According to transition-state theory on RPBE//r²SCAN+rVV10, the reaction GaCl3(g) → GaCl2* + Cl* (dissociative adsorption; GaCl2 goes to the As atom and Cl to the Ga atom) at two bonded surface atoms (bare Ga and bare As) on clean GaAs(111)A-2×2 (1.66 nm² cell) (remark: r2SCAN+rVV10 missed its lab check on barriers) has a log₁₀ of the first-order rate constant for reaction from the adsorbed state, in s⁻¹, at 400 °C of 11.0, a log₁₀ of the first-order rate constant for reaction from the adsorbed state, in s⁻¹, at 550 °C of 11.3 and a log₁₀ of the first-order rate constant for reaction from the adsorbed state, in s⁻¹, at 700 °C of 11.5.
According to transition-state theory on HSE06-D3(BJ)//r²SCAN+rVV10 with a ωB97M-V cluster correction, the reaction (O)2Al(OiPr)* + H2O → (O)2Al(OH)* + iPrOH (co-reactant's ligand exchange; following O-H* + AlMe2(OiPr) → O-AlMe(OiPr)* + CH4 and then O-H* + O-AlMe(OiPr)* → (O)2Al(OiPr)* + CH4; the grafted Al is bonded to two O, one OH and one Si of the surface) on amorphous SiO2 with a surface OH density of 4.1 nm⁻² (1.45 nm² cell) (remark: r2SCAN+rVV10 missed its lab check on barriers; one patch of a glass that a learned potential made; the products lie above the transition state) has a log10 of the first-order rate constant in s⁻¹ for barrier crossing from the adsorbed state at 100 °C of 7.2, a log10 of the first-order rate constant in s⁻¹ for barrier crossing from the adsorbed state at 200 °C of 8.2, a log10 of the first-order rate constant in s⁻¹ for barrier crossing from the adsorbed state at 300 °C of 8.9 and a log10 of the first-order rate constant in s⁻¹ for barrier crossing from the adsorbed state at 400 °C of 9.4.
At the transition-state theory on HSE06-D3(BJ)//r²SCAN+rVV10 with a CCSD(T) cluster correction level, the reaction Si-H* + SiH2(NMe2)2 → Si-SiH2(NMe2)* + HNMe2 (ligand exchange on a hydrogen-ended surface) on H-terminated Si(100)-(2×1) with one H per dimer atom (1.18 nm² cell) (remark: not checked against measurements; a higher saddle may lie on the way) shows a log10 of the first-order rate constant in s⁻¹ for barrier crossing from the adsorbed state at 100 °C of -4.4, a log10 of the first-order rate constant in s⁻¹ for barrier crossing from the adsorbed state at 200 °C of -0.9, a log10 of the first-order rate constant in s⁻¹ for barrier crossing from the adsorbed state at 300 °C of 1.4 and a log10 of the first-order rate constant in s⁻¹ for barrier crossing from the adsorbed state at 400 °C of 3.0.
According to transition-state theory on r²SCAN+rVV10, the etch step (*Ge)GeF3 → *GeF + GeF2(g) (GeF2 leaving; once the site has reacted with 2 F2) on Si0.5Ge0.5(100)-(2×1), with one F on each dimer atom (1.22 nm² cell) (remark: this method missed its lab check on barriers; one random arrangement of the alloy; other bonds change too; the products lie above the transition state) has a log10 of the first-order rate constant k (s⁻¹) for crossing the barrier at 25 °C of -7.1, a log10 of the first-order rate constant k (s⁻¹) for crossing the barrier at 250 °C of 1.7 and a log10 of the first-order rate constant k (s⁻¹) for crossing the barrier at 600 °C of 6.5.
According to transition-state theory on HSE06-D3(BJ)//r²SCAN+rVV10 with a CCSD(T) cluster correction, the etch step (*N)2(*NH)SiH + HF(g) → (*N)2SiHF···*NH2 (HF adding across the Si-N back bond (to *NH)) on (0001)-oriented β-Si3N4 covered by NH2 and NH species at respective areal densities of 6.0 and 6.0 per nm² (1.50 nm² cell) (remark: r2SCAN+rVV10 missed its lab check on barriers; a higher saddle may lie on the way) has a base-10 logarithm of the first-order rate constant in s⁻¹ for reaction of the adsorbed reactant at 25 °C of -11.3, a base-10 logarithm of the first-order rate constant in s⁻¹ for reaction of the adsorbed reactant at 250 °C of -1.0 and a base-10 logarithm of the first-order rate constant in s⁻¹ for reaction of the adsorbed reactant at 600 °C of 4.5.
At the transition-state theory on ωB97M-V//r²SCAN+rVV10 with a CCSD(T) cluster correction level, the reaction Ga(C2H5)2* → GaH(C2H5)* + C2H4(g) (β-hydride elimination; the group's β H atom goes to the Ga atom that bore the alkyl) at the two atoms of one dimer (Ge-Ga(C2H5)2 and Ge-H) on otherwise hydrogen-covered germanium (001)-(2×1) surface (2.56 nm² cell) (remark: not checked against measurements) shows a base-10 logarithm of the barrier-crossing rate constant in s⁻¹ at 300 °C of 0.2, a base-10 logarithm of the barrier-crossing rate constant in s⁻¹ at 400 °C of 2.1 and a base-10 logarithm of the barrier-crossing rate constant in s⁻¹ at 500 °C of 3.5.
According to transition-state theory on rev-vdW-DF2//r²SCAN+rVV10, the reaction Mg(C5H5)2(g) → MgC5H5* + C5H5* (dissociative adsorption; MgC5H5 goes to the N atom and C5H5 to the Ga atom) at two top atoms that face each other across a trough (bare Ga and bare N) on GaN(10-10) surface without adsorbates (1.32 nm² cell) (remark: r2SCAN+rVV10 missed its lab check on barriers; a higher saddle may lie on the way; a lower path may exist; crowded by its periodic images; the saddle covers only a later part of the step) has a log10 kIS→TS (k in s⁻¹, IS = start of the path) at 700 °C of 10.9, a log10 kIS→TS (k in s⁻¹, IS = start of the path) at 900 °C of 11.3 and a log10 kIS→TS (k in s⁻¹, IS = start of the path) at 1100 °C of 11.5.
According to transition-state theory on rev-vdW-DF2//r²SCAN+rVV10, the reaction O-H* + InMe3 → O-InMe2* + CH4 (first ligand exchange) on hydroxylated monoclinic HfO2(-111), with 2.3 terminal OH and 2.3 bridging OH per nm² (1.31 nm² cell) (remark: r2SCAN+rVV10 missed its lab check on barriers) has a log₁₀ of the first-order rate constant for reaction from the adsorbed state, in s⁻¹, at 300 °C of 8.3 and a log₁₀ of the first-order rate constant for reaction from the adsorbed state, in s⁻¹, at 400 °C of 9.0.
According to transition-state theory on HSE06-D3(BJ)//r²SCAN+rVV10, the reaction AsH3(g) → AsH2* + H* (dissociative adsorption; AsH2 goes to the Al atom and H to the N atom) at two bonded surface atoms (bare Al and bare N) on clean (10-10)-oriented AlN surface (1.23 nm² cell) (remark: r2SCAN+rVV10 missed its lab check on barriers) has a log10 of the first-order rate constant in s⁻¹ for barrier crossing from the adsorbed state at 1100 °C of 11.0, a log10 of the first-order rate constant in s⁻¹ for barrier crossing from the adsorbed state at 1350 °C of 11.4 and a log10 of the first-order rate constant in s⁻¹ for barrier crossing from the adsorbed state at 1600 °C of 11.8.
At the transition-state theory on HSE06-D3(BJ)//r²SCAN+rVV10 level, the ligand transfer F* + AlH(CH3)2 → H* + AlF(CH3)2, which hands H to a top Al atom (originally bonded to 2 O and 2 F) on fluorine-passivated α-Al2O3(0001) with 10.2 fluorine atoms per nm² (1.37 nm² cell) (remark: r2SCAN+rVV10 missed its lab check on barriers; a higher saddle may lie on the way; a lower path may exist; the products lie above the transition state; the saddle may be that of another motion; the starting site has a lower form) shows a log10 of the first-order rate constant in s⁻¹ for reaction of the adsorbed reactant at 150 °C of 8.9, a log10 of the first-order rate constant in s⁻¹ for reaction of the adsorbed reactant at 250 °C of 9.5 and a log10 of the first-order rate constant in s⁻¹ for reaction of the adsorbed reactant at 350 °C of 9.9.